In5AsP4 in P-4m2 was studied in r2SCAN+rVV10, where its formation energy from the elements equals -0.4 eV per atom.
PdGaAl in R-3m was studied in DFT (r2SCAN), where its formation energy from the elements equals -0.5 eV per atom.
Within DFT (r2SCAN), AuScO in P4/nmm is found to have a formation energy from the elements of -2.4 eV per atom.
LaPd6Si3 in P4212 was studied in DFT (r2SCAN), where its formation energy from the elements equals -0.6 eV per atom.
Within r2SCAN+rVV10, ScCrTaO7 in C2 is found to have a formation energy from the elements of -2.7 eV per atom.
Within DFT (r2SCAN), Ca2Cu2Te3 in C2/m is found to have a formation energy from the elements of -1.1 eV per atom.
Li2Bi4Se7 in R-3m was studied in r2SCAN+rVV10, where its formation energy from the elements equals -0.6 eV per atom.
Within DFT (r2SCAN), Ti4Mo13Re3S32 in R3m is found to have a formation energy from the elements of -0.9 eV per atom.
Within r2SCAN+U, Li2Cr2B4O9(OH)3 in Pc is found to have a formation energy from the elements of -2.2 eV per atom.
NiZn2Al in P63/mmc was studied in DFT (r2SCAN), where its formation energy from the elements equals -0.3 eV per atom.
Co4Ni2Cu11 in R-3m was studied in DFT (r2SCAN), where its formation energy from the elements equals 0.0 eV per atom.
V3Te2Se in C2/m was studied in r2SCAN+rVV10, where its formation energy from the elements equals -0.8 eV per atom.